{"formula": "step in which adsorbed MoF6 and adsorbed SiI3 react to give adsorbed MoF5 and adsorbed SiFI3 on Si-terminated Mo5Si3(110)", "xc": "r2SCAN+rVV10//rev-vdW-DF2", "remark": "this method puts whole depositions too far uphill", "reaction energy for separately adsorbed reactants and products [eV]": -0.17}
{"formula": "reaction Rh(C2H4)2(Cp)* → Rh(C2H4)2* + (Cp)* on Rh(211) precovered with 1.7 (Cp) per nm²", "case": "1.78 nm² surface supercell", "xc": "harmonic transition-state theory on optB88-vdW//rev-vdW-DF2", "remark": "the same calculation in rev-vdW-DF2 missed its lab check on clean surfaces' barriers; the saddle has no imaginary mode on a rigid slab; the search may have missed a lower arrangement of the layer; the saddle is mainly another motion than the bond's breaking; may be too fast, as any rise to the separated fragments isn't counted", "log10 γ (reaction probability per gas-phase collision with the surface, no blocking by the layer, 300 °C)": 0.0}
{"formula": "magnesium and tungsten co-doped zinc blende AlN, 12.5 at.% Mg and 4.17 at.% W on the cation sublattice", "case": "zero external stress, random alloy modelled by one Al40Mg6W2N48 SQS", "xc": "DFT (LDA)", "remark": "not checked against measurements", "energy relative to the wurtzite-type (B4) structure [meV per formula unit]": 49.9}
{"formula": "intermediate in the aqueous cleavage of the Si-O bond of Si(CH3)(OH)2-OSi(OH)3 (a cluster model of a low-k organosilicate) by HF with H3PO4", "case": "3 further explicit waters, etchant at 1 mol/L, its parts already together, associative path; at this point: adduct", "xc": "B3LYP-D4/C-PCM", "distance between the central Si and the leaving O [Å]": 1.812, "length of the new Si-F bond [Å]": 1.754, "∠(new bond, bond to LG) [°]": 173}
{"formula": "monoclinic ZrO2", "sg": "P2_1/c", "case": "complex formed by nitrogen substituting for oxygen and aluminum substituting for zirconium, charge +3, spin 1/2, on the O site with 3 Zr at a mean 2.09 Å, about C1 symmetry, nucleus: O with 1 N at 1.30 Å and 2 Zr at 2.18 to 2.40 Å, 1.3 Å from the atom with the most spin", "xc": "DD-PBE0 on HSE06 geometries", "isotropic ¹⁷O hyperfine constant A_iso [MHz]": -22.3, "anisotropic part b of the ¹⁷O hyperfine interaction (A∥ = a_iso + 2b) [MHz]": -42.2, "electric quadrupole interaction constant eQV_zz/h of O-17 [MHz]": -11.5, "∫(ρ↑ − ρ↓) dV over the atom's Voronoi cell [electrons]": 0.238}
{"formula": "GaSb", "case": "complex formed by hydrogen in an interstitial position and a vacant antimony site, net charge 0 e", "xc": "DFT (r2SCAN)", "average net Bader charge of 2 antimony atoms at a distance of 4.8 Å from the defect centre [e]": -0.33, "q_Bader(Ga) for one atom 5.3 Å from the defect center [e]": 0.29, "q_Bader(Ga) for one atom 5.7 Å from the defect center [e]": 0.30}
{"formula": "pristine anatase TiO2(001) after O-to-S substitution at 0.8 sites per nm²", "case": "surface unit cell of 1.28 nm²", "xc": "r2SCAN+rVV10", "remark": "the starting surface has a lower form", "pre-modification mean Bader charge of surface Ti that becomes bonded to 1 added S [e]": 2.29, "mean Bader charge of surface Ti bonded to 1 added S, after modification [e]": 2.22, "average backbond length to O before the modification for surface Ti bound to 1 of the added S (intact backbonds only) [Å]": 1.941, "average length of the unbroken Ti–O back bonds after surface modification, for surface Ti atoms with 1 added S attached [Å]": 1.914}
{"formula": "pristine (010) facet of β-phase Ga2O3", "case": "surface Ga atom (bonded to 3 O, and to Mo of the adsorbate; level with the adsorbate-free surface's top heavy atom) beside intact adsorbed Mo(CO)6, surface concentration Γ = 0.73 nm⁻²", "xc": "PBEsol ΔSCF on r2SCAN+rVV10 geometries", "remark": "its lab check passed, but had no case like this; the surface is metastable, as it has a lower form", "EB(Ga 2p3/2) − EB(substrate Ga 2p3/2) [eV]": 0.78}